DFT results

- the reaction Ru(PF3)2* → Ru(PF3)* + PF3* on Ru/Si-terminated CsCl-type RuSi(110) precovered with 14.4 Si per nm², 0.97 nm² cell: RPBE//rev-vdW-DF2 (remark: an adsorbed state may be short-lived; the barrier may be too high, as the path starts above the reactants' lowest state; the surface itself rearranges) reverse Ea relative to isolated adsorbed products 1.31 eV
- H2* → 2 H* on EtCp-precovered Rh(211) (2.2 EtCp/nm²), 1.78 nm² cell: optB88-vdW//rev-vdW-DF2 (remark: the same calculation in rev-vdW-DF2 missed its lab check on clean surfaces' barriers; the layer rearranges into a higher form than its reference, and a lower one may exist; the search may have missed a lower arrangement of the layer) reverse Ea relative to isolated adsorbed products 0.85 eV, apparent activation barrier, referenced to the gas-phase reactant -0.03 eV
- reaction SiH3CH3* → CH3* + SiH3* on Si-terminated C54-TiSi2(111) precovered with 3.7 N(CH3)2 per nm², 1.36 nm² cell: RPBE//rev-vdW-DF2 (remark: the layer rearranges into a higher form than its reference, and a lower one may exist) reverse Ea relative to isolated adsorbed products 1.24 eV, apparent activation barrier, referenced to the gas-phase reactant 2.56 eV
- the reaction SiH3Cl* → SiH3* + Cl* on Si-terminated tetragonal MoSi2(112) precovered with 3.6 (Cp) per nm², 1.65 nm² cell: rev-vdW-DF2 (remark: this method missed its lab check on clean surfaces' barriers; the layer rearranges into a higher form than its reference, and a lower one may exist; the barrier may be too high, as the path starts above the reactants' lowest state; the search may have missed a lower arrangement of the layer) reverse Ea relative to isolated adsorbed products 1.56 eV